Calculated properties

With PBEsol, we obtain for ordered Sr₁.₅Ca₀.₅SO (space group Cmmm, orthorhombic) an electron effective mass m* of 0.41 m_e.
Calculations on SrCuAgSnSSe3 (space group P1) with PBEsol yield an electron effective mass m* of 0.31 m_e.